* HfTiO4(010) surface (P21212), 7.6 Å slab: RPBE (remark: doubtful: it includes the strain energy of another functional's geometry) surface energy σ 1.12 J m-2
* TaNbC2 (R-3m), (11-20) surface, 6.3 Å film: PBE (remark: doubtful: it includes the strain energy of another functional's geometry) surface energy σ 3.25 J m-2
* W2MoSi6 (C222), (001) surface, 13.2 Å film: PBEsol surface energy σ 2.26 J m-2
* CoNiGe2 (Pmc21), (010) surface, 17.9 Å film: PBE surface energy σ 1.78 J m-2
* YTeCl (P63mc), (11-20) surface, 6.4 Å film: PBEsol surface energy σ 0.57 J m-2
* beta-NaFeO2-type MgSiN2(010) surface, 13.0 Å slab: PBE surface energy σ 1.91 J m-2
* WP(11-20) surface (P-6m2), 8.0 Å slab: PET-MAD-S 1.6 (machine-learned potential) surface energy σ 2.42 J m-2
* TiVO4(010) surface (Cmmm), 9.8 Å slab: RPBE (remark: doubtful: it includes the strain energy of another functional's geometry) surface energy σ 0.22 J m-2